{"formula": "gaseous SiClBr3", "case": "name: tribromochlorosilane", "xc": "binary-encounter-Bethe (BEB) theory on G0W0 levels//ωB97X-D3(BJ)", "remark": "not checked against measurements", "total electron-impact ionization cross section at 100 eV [Å²]": 17.2, "total electron-impact ionization cross section at 200 eV [Å²]": 12.9, "total electron-impact ionization cross section at 500 eV [Å²]": 7.19, "total electron-impact ionization cross section at 1000 eV [Å²]": 4.26}
{"formula": "gaseous tfac", "case": "name: the neutral radical of the trifluoroacetylacetonato ligand", "xc": "binary-encounter-Bethe (BEB) theory on G0W0 levels//ωB97X-D3(BJ)", "remark": "not checked against measurements", "total electron-impact ionization cross section at 100 eV [Å²]": 15.8, "total electron-impact ionization cross section at 200 eV [Å²]": 13.8, "total electron-impact ionization cross section at 500 eV [Å²]": 8.77, "total electron-impact ionization cross section at 1000 eV [Å²]": 5.49}